DFT results

1. hexagonal caesium antimonide (P6_3/mmc, hexagonal): r2SCAN + spin-orbit coupling SOC-induced valence-band spin splitting 0.00 meV, α (VB spin splitting) 0.00 eV Å, conduction-band spin splitting 0.00 meV, coefficient α of the linear-in-k spin splitting in the conduction band 0.00 eV Å
2. rhombohedral Ce5Y2O13 (R3m, rhombohedral): r2SCAN + spin-orbit coupling SOC-induced valence-band spin splitting 29 meV, conduction-band spin splitting 3 meV
3. orthorhombic K2ZnSi2O6 (C222_1, orthorhombic): r2SCAN + spin-orbit coupling SOC-induced valence-band spin splitting 0.00 meV, conduction-band spin splitting 0.00 meV
4. rhombohedral CsNaLiP (R3m, rhombohedral): r2SCAN + spin-orbit coupling SOC-induced valence-band spin splitting 0.00 meV, conduction-band spin splitting 0.00 meV, coefficient α of the linear-in-k spin splitting in the conduction band 0.12 eV Å
5. monoclinic Pb2Sn3S8 (C2/m, monoclinic): r2SCAN + spin-orbit coupling SOC-induced valence-band spin splitting 0.00 meV, α (VB spin splitting) 0.00 eV Å, conduction-band spin splitting 0.00 meV, coefficient α of the linear-in-k spin splitting in the conduction band 0.00 eV Å
6. SrAgBiSe3 (P21/m): r2SCAN + spin-orbit coupling SOC-induced valence-band spin splitting 0.00 meV, α (VB spin splitting) 0.00 eV Å, conduction-band spin splitting 0.00 meV, coefficient α of the linear-in-k spin splitting in the conduction band 0.00 eV Å
7. HgTiMoO6 (P3): r2SCAN + spin-orbit coupling SOC-induced valence-band spin splitting 0.00 meV, conduction-band spin splitting 39 meV
8. orthorhombic calcium zinc arsenate hydroxide (P2_12_12_1, orthorhombic): r2SCAN + spin-orbit coupling SOC-induced valence-band spin splitting 1 meV, conduction-band spin splitting 0.00 meV
9. monoclinic KTlPbS2 (C2/m, monoclinic): r2SCAN + spin-orbit coupling SOC-induced valence-band spin splitting 0.00 meV, α (VB spin splitting) 0.00 eV Å, conduction-band spin splitting 0.00 meV, coefficient α of the linear-in-k spin splitting in the conduction band 0.00 eV Å
10. tetragonal CdZnS2 (P-4m2, tetragonal): r2SCAN + spin-orbit coupling SOC-induced valence-band spin splitting 0.00 meV, conduction-band spin splitting 0.00 meV
11. trigonal Ba2H3Cl (P-3m1, trigonal): r2SCAN + spin-orbit coupling SOC-induced valence-band spin splitting 0.00 meV, α (VB spin splitting) 0.00 eV Å, conduction-band spin splitting 0.00 meV, coefficient α of the linear-in-k spin splitting in the conduction band 0.00 eV Å
12. rhombohedral Ba2CuO2Cl (R-3m, rhombohedral): r2SCAN + spin-orbit coupling SOC-induced valence-band spin splitting 0.00 meV, α (VB spin splitting) 0.00 eV Å, conduction-band spin splitting 0.00 meV, coefficient α of the linear-in-k spin splitting in the conduction band 0.00 eV Å
13. triclinic C7H4AsF7N4S3 (P-1, triclinic): r2SCAN + spin-orbit coupling SOC-induced valence-band spin splitting 0.00 meV, α (VB spin splitting) 0.00 eV Å, conduction-band spin splitting 0.00 meV, coefficient α of the linear-in-k spin splitting in the conduction band 0.00 eV Å
14. monoclinic CsAg2Sc3Se6 (C2/m, monoclinic): r2SCAN + spin-orbit coupling SOC-induced valence-band spin splitting 0.00 meV, α (VB spin splitting) 0.00 eV Å, conduction-band spin splitting 0.00 meV, coefficient α of the linear-in-k spin splitting in the conduction band 0.00 eV Å
15. orthorhombic ZrSnSe4 (Cmc2_1, orthorhombic): r2SCAN + spin-orbit coupling SOC-induced valence-band spin splitting 18 meV, α (VB spin splitting) 0.21 eV Å, conduction-band spin splitting 0.00 meV
16. trigonal BaMg2Bi2 (P-3m1, trigonal): r2SCAN + spin-orbit coupling SOC-induced valence-band spin splitting 0.00 meV, α (VB spin splitting) 0.00 eV Å, conduction-band spin splitting 0.00 meV, coefficient α of the linear-in-k spin splitting in the conduction band 0.00 eV Å
17. triclinic Rb2Ag2ZrSe3S (P1, triclinic): r2SCAN + spin-orbit coupling SOC-induced valence-band spin splitting 23 meV, α (VB spin splitting) 0.11 eV Å, conduction-band spin splitting 0.00 meV
18. cubic lithium tetrafluoroantimonate (P2_13, cubic): r2SCAN + spin-orbit coupling SOC-induced valence-band spin splitting 18 meV, conduction-band spin splitting 23 meV
19. BaTiO3 (Amm2): r2SCAN + spin-orbit coupling SOC-induced valence-band spin splitting 2 meV, α (VB spin splitting) 0.07 eV Å, conduction-band spin splitting 0.00 meV
20. CuP4Se3Cl (P21/c): r2SCAN + spin-orbit coupling SOC-induced valence-band spin splitting 0.00 meV, α (VB spin splitting) 0.00 eV Å, conduction-band spin splitting 0.00 meV, coefficient α of the linear-in-k spin splitting in the conduction band 0.00 eV Å
21. rhombohedral K4La3YS8 (R-3m, rhombohedral): r2SCAN + spin-orbit coupling SOC-induced valence-band spin splitting 0.00 meV, α (VB spin splitting) 0.00 eV Å, conduction-band spin splitting 0.00 meV, coefficient α of the linear-in-k spin splitting in the conduction band 0.00 eV Å
22. monoclinic Tl2Hg3Se4 (C2/c, monoclinic): r2SCAN + spin-orbit coupling SOC-induced valence-band spin splitting 0.00 meV, α (VB spin splitting) 0.00 eV Å, conduction-band spin splitting 0.00 meV, coefficient α of the linear-in-k spin splitting in the conduction band 0.00 eV Å
23. monoclinic C10H22O4 (P2_1/c, monoclinic): r2SCAN + spin-orbit coupling SOC-induced valence-band spin splitting 0.00 meV, α (VB spin splitting) 0.00 eV Å, conduction-band spin splitting 0.00 meV, coefficient α of the linear-in-k spin splitting in the conduction band 0.00 eV Å
24. tetragonal CsLiMgS2 (I-4m2, tetragonal): r2SCAN + spin-orbit coupling SOC-induced valence-band spin splitting 25 meV, conduction-band spin splitting 0.00 meV
25. AgNbCl6 (C2/m): r2SCAN + spin-orbit coupling SOC-induced valence-band spin splitting 0.00 meV, α (VB spin splitting) 0.00 eV Å, conduction-band spin splitting 0.00 meV, coefficient α of the linear-in-k spin splitting in the conduction band 0.00 eV Å
26. trigonal RhSi2O(PO4)3 (P321, trigonal): r2SCAN + spin-orbit coupling SOC-induced valence-band spin splitting 0.00 meV, conduction-band spin splitting 1 meV
27. Bi6SeO12 (R-3): r2SCAN + spin-orbit coupling SOC-induced valence-band spin splitting 0.00 meV, α (VB spin splitting) 0.00 eV Å, conduction-band spin splitting 0.00 meV, coefficient α of the linear-in-k spin splitting in the conduction band 0.00 eV Å
28. monoclinic Hg2SeBrCl (C2/m, monoclinic): r2SCAN + spin-orbit coupling SOC-induced valence-band spin splitting 0.00 meV, α (VB spin splitting) 0.00 eV Å, conduction-band spin splitting 0.00 meV, coefficient α of the linear-in-k spin splitting in the conduction band 0.00 eV Å
29. hexagonal WMo3Se2S6 (P-6m2, hexagonal): r2SCAN + spin-orbit coupling SOC-induced valence-band spin splitting 430 meV, conduction-band spin splitting 2 meV
30. trigonal RaPb2Br6 (P-31m, trigonal): r2SCAN + spin-orbit coupling SOC-induced valence-band spin splitting 0.00 meV, α (VB spin splitting) 0.00 eV Å, conduction-band spin splitting 0.00 meV, coefficient α of the linear-in-k spin splitting in the conduction band 0.00 eV Å
31. trigonal K3SnGe2Br9 (P-3m1, trigonal): r2SCAN + spin-orbit coupling SOC-induced valence-band spin splitting 0.00 meV, α (VB spin splitting) 0.00 eV Å, split-off gap in the conduction band 0.32 eV, conduction-band spin splitting 0.00 meV, coefficient α of the linear-in-k spin splitting in the conduction band 0.00 eV Å
32. C4H6ClCuN10 (P2/c): r2SCAN + spin-orbit coupling SOC-induced valence-band spin splitting 0.00 meV, α (VB spin splitting) 0.00 eV Å, conduction-band spin splitting 0.00 meV, coefficient α of the linear-in-k spin splitting in the conduction band 0.00 eV Å